Computed values

HSE06 on r2SCAN geometries gives a Ga atom (with a share of the trapped electrons; neighbours O at 1.89, 1.92 and 1.92 Å; nearest metal Zn at 2.57 Å; 1.57 Å from the defect) at an O vacancy (charge 0; the missing O was bonded to 1 In, 1 Ga and 2 Zn; nearest metals Ga at 1.6 Å, Zn at 1.7 Å, In at 2.1 Å, Zn at 2.6 Å and Ga at 3.3 Å) in amorphous In-Ga-Zn oxide (In:Ga:Zn = 1:1:4) (remark: such values missed their lab check; a learned potential made the glass) a ⁷¹Ga NMR quadrupolar coupling parameter C_Q of -12.9 MHz and a quadrupolar asymmetry parameter η_Q of 0.25.
DFT (r2SCAN) predicts that a Ga atom (bonded to 4 O; 3.48 Å from the defect) at an O vacancy (charge 0; the missing O was bonded to 1 In and 2 Ga; nearest metals Ga at 1.6 Å, Ga at 1.6 Å, In at 2.3 Å, Ga at 3.5 Å and Ga at 3.8 Å) in a-In–Ga–Zn–O with cation ratio In:Ga:Zn = 2:3:1 (remark: such values missed their lab check; a learned potential made the glass) has a ⁷¹Ga NMR quadrupolar coupling parameter C_Q of 9.4 MHz and a quadrupolar asymmetry parameter η_Q of 0.41.
LAK on r2SCAN geometries gives a Ga atom (neighbours O at 1.81, 1.85, 1.91 and 1.92 Å; nearest metal Ga at 2.91 Å; 3.85 Å from the defect) at an O vacancy (charge +2; the missing O was bonded to 3 Ga; nearest metals Ga at 1.9 Å, Ga at 2.4 Å, Ga at 2.7 Å, Ga at 3.0 Å and Ga at 3.2 Å) in Ga2O3 in the amorphous state (remark: such values missed their lab check; a learned potential made the glass) a ⁷¹Ga NMR quadrupolar coupling parameter C_Q of 26.8 MHz and a quadrupolar asymmetry parameter η_Q of 0.57.
LAK on r2SCAN geometries gives a Ga atom (bonded to 4 O; 2.66 Å from the defect) at an O vacancy with one H 2.0 Å away (charge -1; as H on metal; the missing O was bonded to 2 Ga and 2 Zn; the metals nearest to the vacant site are Ga at 1.5 Å, Zn at 1.6 Å, Ga at 2.0 Å, Zn at 2.7 Å and Zn at 2.8 Å) in amorphous oxide of Ga and Zn in the atomic ratio 2:1 (remark: such values missed their lab check; a learned potential made the glass; metals trap two of the electrons; the sign means little, as η is near 1) a ⁷¹Ga NMR quadrupolar coupling parameter C_Q of -12.0 MHz.
HSE06 on r2SCAN geometries predicts that a Ga atom (bonded to 4 O; 2.55 Å from the defect) at interstitial H (charge +1; as a hydroxyl; nearest metals Ga at 2.3 Å, Ga at 2.5 Å, Ga at 2.6 Å, Ga at 2.7 Å and Ga at 2.9 Å) in amorphous oxide of In and Ga in the atomic ratio 1:5 (remark: such values missed their lab check; a learned potential made the glass) has a ⁷¹Ga NMR quadrupolar coupling parameter C_Q of 8.5 MHz.
DFT (r2SCAN) gives a Ga atom (bonded to 4 O at 1.82 to 1.88 Å) (the lower in coupling of 2 such) in amorphous In-Ga-Zn oxide (In:Ga:Zn = 1:4:1) (defect-free, quenched sample 8) (remark: such values missed their lab check; a learned potential made the glass) a ⁷¹Ga NMR quadrupolar coupling parameter C_Q of 11.4 MHz and a quadrupolar asymmetry parameter η_Q of 0.81.
LAK on r2SCAN geometries predicts that a Ga atom (bonded to 4 O and 1 H; to 5 O without the defect; 1.78 Å from the defect) at an O vacancy holding one H (charge +1; as H on metal; the missing O was bonded to 3 Ga; nearest metals Ga at 1.8 Å, Ga at 1.8 Å, Ga at 2.0 Å, Zn at 2.9 Å and Ga at 3.0 Å) in amorphous oxide of Ga and Zn in the atomic ratio 5:1 (remark: such values missed their lab check; a learned potential made the glass) has a ⁷¹Ga NMR quadrupolar coupling parameter C_Q of 24.3 MHz.
HSE06 on r2SCAN geometries predicts that a Ga atom (bonded to 5 O; 3.91 Å from the defect) at an O vacancy (charge +2; the missing O was bonded to 3 In and 1 Ga; nearest metals In at 2.3 Å, In at 2.3 Å, Ga at 2.5 Å, In at 2.9 Å and Ga at 3.6 Å) in amorphous oxide of In and Ga in the atomic ratio 1:2 (remark: such values missed their lab check; a learned potential made the glass; includes a lasting rearrangement of the glass) has a ⁷¹Ga NMR quadrupolar coupling parameter C_Q of -22.2 MHz.
DFT (r2SCAN) predicts that a Ga atom (bonded to 5 O; 2.61 Å from the defect) at an O vacancy (charge +2; the missing O was bonded to 3 In and 1 Ga; nearest metals In at 2.1 Å, In at 2.2 Å, In at 2.6 Å, Ga at 2.6 Å and In at 3.6 Å) in amorphous oxide of In and Ga in the atomic ratio 3:1 (remark: such values missed their lab check; a learned potential made the glass) has a ⁷¹Ga NMR quadrupolar coupling parameter C_Q of -17.6 MHz and a quadrupolar asymmetry parameter η_Q of 0.54.
DFT (r2SCAN) gives a Ga atom (bonded to 5 O; to 4 O without the defect; 2.49 Å from the defect) at interstitial H (charge +1; as a hydroxyl; nearest metals Ga at 2.5 Å, In at 2.6 Å, Ga at 2.6 Å, Ga at 2.7 Å and In at 2.8 Å) in amorphous oxide of In and Ga in the atomic ratio 1:1 (remark: such values missed their lab check; a learned potential made the glass; includes a lasting rearrangement of the glass) a ⁷¹Ga NMR quadrupolar coupling parameter C_Q of 17.0 MHz and a quadrupolar asymmetry parameter η_Q of 0.86.
LAK on r2SCAN geometries gives a Ga atom (bonded to 4 O; to 5 O without the defect; 2.32 Å from the defect) at an O vacancy (charge 0; the missing O was bonded to 1 In, 1 Ga and 2 Zn; nearest metals Zn at 1.6 Å, Zn at 1.6 Å, In at 2.0 Å, Ga at 2.3 Å and Zn at 3.3 Å) in a-In–Ga–Zn–O with cation ratio In:Ga:Zn = 2:1:3 (remark: such values missed their lab check; a learned potential made the glass) a ⁷¹Ga NMR quadrupolar coupling parameter C_Q of -23.4 MHz.
DFT (r2SCAN) gives a Ga atom (bonded to 4 O; 3.46 Å from the defect) at an O vacancy holding one H (charge +1; as H on metal; the missing O was bonded to 1 Ga and 3 Zn; nearest metals Zn at 1.7 Å, Zn at 2.0 Å, Ga at 2.1 Å, Zn at 2.9 Å and Ga at 3.4 Å) in amorphous oxide of Ga and Zn in the atomic ratio 1:1 (remark: such values missed their lab check; a learned potential made the glass; the sign means little, as η is near 1) a ⁷¹Ga NMR quadrupolar coupling parameter C_Q of -8.4 MHz and a quadrupolar asymmetry parameter η_Q of 0.96.
HSE06 on r2SCAN geometries gives a Ga atom (bonded to 4 O; 3.44 Å from the defect) at an O vacancy with one H 2.6 Å away (charge -1; as H on metal; the missing O was bonded to 2 In and 1 Ga; the metals nearest to the vacant site are In at 1.4 Å, In at 1.9 Å, Ga at 2.2 Å, In at 3.4 Å and In at 3.4 Å) in amorphous oxide of In and Ga in the atomic ratio 2:1 (remark: such values missed their lab check; a learned potential made the glass; metals trap two of the electrons, and in HSE06 such forms are almost never as stable as charge +1) a ⁷¹Ga NMR quadrupolar coupling parameter C_Q of -14.6 MHz.
DFT (r2SCAN) predicts that a Ga atom (bonded to 4 O; 3.98 Å from the defect) at interstitial H (charge +1; as a hydroxyl; nearest metals Zn at 2.4 Å, Zn at 2.5 Å, Zn at 2.5 Å, Zn at 2.6 Å and Zn at 2.6 Å) in amorphous oxide of Ga and Zn in the atomic ratio 1:5 (remark: such values missed their lab check; a learned potential made the glass) has a ⁷¹Ga NMR quadrupolar coupling parameter C_Q of -13.4 MHz and a quadrupolar asymmetry parameter η_Q of 0.77.
HSE06 on r2SCAN geometries predicts that a Ga atom (bonded to 5 O; 2.44 Å from the defect) at an O vacancy (charge +2; the missing O was bonded to 1 In and 2 Ga; nearest metals In at 2.4 Å, Ga at 2.4 Å, Zn at 2.7 Å, Zn at 2.8 Å and Zn at 3.0 Å) in amorphous In-Ga-Zn oxide (In:Ga:Zn = 1:2:1) (remark: such values missed their lab check; a learned potential made the glass) has a ⁷¹Ga NMR quadrupolar coupling parameter C_Q of -39.1 MHz.
HSE06 on r2SCAN geometries predicts that a Ga atom (bonded to 4 O; 3.71 Å from the defect) at interstitial H (charge -1; as H on metal; nearest metals Zn at 1.6 Å, In at 2.6 Å, Zn at 2.7 Å, Ga at 3.1 Å and Zn at 3.1 Å) in a-In–Ga–Zn–O with cation ratio In:Ga:Zn = 5:1:6 (remark: such values missed their lab check; a learned potential made the glass; usually not the lowest form at this charge; includes a lasting rearrangement of the glass; the sign means little, as η is near 1) has a ⁷¹Ga NMR quadrupolar coupling parameter C_Q of 24.4 MHz.
HSE06 on r2SCAN geometries predicts that a Ga atom (bonded to 4 O at 1.80 to 1.88 Å) in amorphous InGaZnO4 quenched at 3 K/ps (pristine structure from quench run 6) (remark: such values missed their lab check; a learned potential made the glass) has a ⁷¹Ga NMR quadrupolar coupling parameter C_Q of 18.8 MHz.
DFT (r2SCAN) gives a Ga atom (bonded to 4 O; 2.61 Å from the defect) at an O vacancy (charge 0; the missing O was bonded to 2 In and 1 Ga; nearest metals In at 1.7 Å, In at 1.9 Å, Ga at 2.6 Å, Ga at 3.1 Å and Ga at 3.4 Å) in a-In–Ga–Zn–O with cation ratio In:Ga:Zn = 3:2:1 (remark: such values missed their lab check; a learned potential made the glass) a ⁷¹Ga NMR quadrupolar coupling parameter C_Q of 22.6 MHz and a quadrupolar asymmetry parameter η_Q of 0.57.